First-principles data

Compound, Symmetry, Case, Functional, Remark, Surface energy [J/m²]
MgCu3, R-3m, "(11-20) surface, 4.1 Å film", DFT-PBEsol, -, 1.2
B1 InN(110), -, 10.0 Å thick, PET-OMAD-S (machine-learned potential), -, 1.7
LiBiO3, R-3c, "(11-20) surface, 10.9 Å film", DFT-PBE, -, 1.0
VSiC2, R3m, "(11-20) surface, 6.2 Å film", PET-OMAD-S (machine-learned potential), -, 2.3
MoRu3, P63/mmc, "(0001) surface, 8.6 Å film", DFT-r2SCAN, doubtful: it includes the strain energy of another functional's geometry, 2.5
SrMgO2, Pnma, "(001) surface, 5.4 Å film", PBE+D3(BJ), doubtful: it includes the strain energy of another functional's geometry, 1.4
NiHfGeSi(100), "Pmn2₁, #31", 7.8 Å thick, MACE-MPA-0 (machine-learned potential), -, 1.4
AlScCTe(11-20), "R3m, #160", 15.2 Å thick, DFT-PBEsol, -, 0.6
InNi₂La₂(100), "P4/mbm, #127", 11.3 Å thick, PET-OMat-S (machine-learned potential), -, 0.9
galena (PbS), "Fm-3m, #225", "(001) surface, 15.0 Å thick", PET-OMat-S (machine-learned potential), -, 0.2
SnNiCuAg(100), "Pmn2₁, #31", 4.5 Å thick, DFT-r2SCAN, doubtful: it includes the strain energy of another functional's geometry, 1.0
α-Ga₂O₃(10-11), "R-3c, #167", 6.2 Å thick, DFT-PBE, doubtful: it includes the strain energy of another functional's geometry, 0.9
NiLaBN(001), "P4/nmm, #129", 22.4 Å thick, DFT-PBE, -, 0.8
Ru2B3, P63/mmc, "(10-10) surface, 7.5 Å film", PET-MAD-S 1.6 (machine-learned potential), -, 2.9
NbAs₂(100), "C2/m, #12", 8.2 Å thick, DFT-PBE, -, 1.4
trigonal Te(0001), -, 21.8 Å thick, DFT (LDA), doubtful: it includes the strain energy of another functional's geometry, 0.5
TaZrC₂(110), "P4/mmm, #123", 4.6 Å thick, DFT-PBE, doubtful: it includes the strain energy of another functional's geometry, 1.7
TiZrN(100), "Pmn2₁, #31", 4.7 Å thick, PET-OMat-S (machine-learned potential), -, 2.1
Hg₃Cd₂ZnS₃Te₃(010), "Cm, #8", 13.0 Å thick, Stillinger-Weber (force field), -, 0.6
BiCuOTe(100), "P4/nmm, #129", 6.0 Å thick, DFT-PBEsol, -, 0.5
TaTe₄(110), "P4/mcc, #124", 13.8 Å thick, DFT-PBEsol, -, 0.3
K2S, Fm-3m, "(111) surface, 8.6 Å film", DFT-PBE, -, 0.2
rock-salt AlAs(001), "Fm-3m, #225", 5.2 Å thick, r²SCAN+D4, -, 0.5
AuIn2, Fm-3m, "(111) surface, 3.8 Å film", DFT-PBE, doubtful: it includes the strain energy of another functional's geometry, 0.5
TaWMo, Cmmm, "(010) surface, 20.3 Å film", PET-MAD-S 1.6 (machine-learned potential), -, 3.2
MgGeN2, R3m, "(11-20) surface, 9.6 Å film", PET-OMat-S (machine-learned potential), -, 1.1
AgCu2Sn, P21/m, "(010) surface, 6.7 Å film", MACE-MPA-0 (machine-learned potential), -, 0.7
Ge2Sc2Se2Te3, Cm, "(010) surface, 11.4 Å film", DFT-PBE, doubtful: it includes the strain energy of another functional's geometry, 0.1
Co₂GeSi(001), "P2₁, #4", 9.0 Å thick, DFT-PBEsol, -, 2.2
CdZnTe2, R3m, "(11-20) surface, 9.0 Å film", PET-MAD-S 1.6 (machine-learned potential), -, 0.3
RuGe(110), "Pm-3m, #221", 8.5 Å thick, DFT (LDA), -, 1.7
Ti₂SO(010), "Imm2, #44", 9.2 Å thick, DFT-PBE, -, 1.7